Simulation summary

* N_Si–H complex near the Si(001)/HfO2 interface, 1.8 Å into the silicon from its upper (001) interface with HfO2 (interface 1): TASK (remark: one site in one model; one charge is only metastable; the passivant doesn't stay bonded at the defect; includes a wider rearrangement of the stack; its depth differs with its charge; the same calculation in HSE06 missed its lab check) +2/0 CTL with respect to the VBM of Si -1.91 eV, +1/0 CTL with respect to the VBM of Si -3.65 eV, 0/-1 CTL with respect to the VBM of Si 2.11 eV
* interstitial Si near the interface of HfO2/SiO2 on Si(001), 1.7 Å into the amorphous SiO2 from interface 2, the first interface of SiO2 with HfO2, bonded to 2 O at charge +2, bonded to 3 O + 1 Si at charge 0: r²SCAN (remark: one site in one model; one charge is only metastable; includes a wider rearrangement of the stack; the defect moves or rebonds away from this site; not converged with the cell's size; the same calculation in HSE06 missed its lab check) +1/0 CTL with respect to the VBM of Si 1.25 eV
* C on Si's site with added H near the interface of SiO2 on Si(001) (model 3), 3.6 Å into the Si from interface 1: TASK (remark: one site in one model; the same calculation in HSE06 missed its lab check) 0/-1 CTL with respect to the VBM of Si 0.66 eV
* interstitial H near the Si(001)/Si3N4 interface, distance to interface 1 = 0.4 Å, in a-Si3N4, CN(N) = 1 at q = +1, CN(Si) = 1 at q = -1: TASK (remark: one site in one model; one charge is only metastable; its rebonding leaves an atom further out short of a bond; its depth differs with its charge; the same calculation in HSE06 missed its lab check) +1/0 CTL with respect to the VBM of Si 1.17 eV
* fluorine–oxygen-vacancy complex in the vicinity of the Si(001)–Si4O5N2 interface, in the amorphous Si4O5N2, 1.5 Å away from interface 1: HISS (remark: one site in one model; a metastable level in HSE06; the passivant doesn't stay bonded at the defect; its rebonding leaves an atom further out short of a bond; the same calculation in HSE06 missed its lab check) +1/0 CTL with respect to the VBM of Si 1.41 eV, 0/-1 CTL with respect to the VBM of Si 0.67 eV
* interstitial H near the Si(001)/Si2N2O interface, Δz = 8.4 Å into Si from interface 1, 2 Si bonded in the +1 state, 1 Si in the -1 state: HSE (remark: one site in one model; a metastable level; this method missed its lab check) +1/0 CTL with respect to the VBM of Si 0.98 eV, energy from the +1/0 defect level up to the conduction band minimum of silicon 0.15 eV, (+1/0) charge transition level above the VBM of amorphous Si2N2O 2.45 eV, EC − Et (+1/0, a-Si2N2O) 2.56 eV, 0/-1 CTL with respect to the VBM of Si 0.69 eV, energy from the 0/-1 defect level up to the conduction band minimum of silicon 0.43 eV
* As atom on the Si dangling-bond site, back-bonded to two Si and one O, near the Al2O3/Si(001) interface, 0.6 Å inside the Si from interface 2, where its bottom (001) surface meets Al2O3: TASK (remark: one site in one model; the same calculation in HSE06 missed its lab check) -1/-2 CTL with respect to the VBM of Si 0.77 eV
* interstitial H near the interface of ZrO2/SiO2 on Si(001), 2.1 Å into the amorphous SiO2 from interface 2, the first interface of SiO2 with ZrO2, bonded to 1 O at charge +1, bonded to 1 Zr at charge -1: HISS (remark: one site in one model; one charge is only metastable; the same calculation in HSE06 missed its lab check) +1/0 CTL with respect to the VBM of Si 2.81 eV, 0/-1 CTL with respect to the VBM of Si -1.46 eV